Calculated properties

Al$_{3}$O$_{3}$N [#166]
functional: DFT-r2SCAN
volume: 9 Å³/atom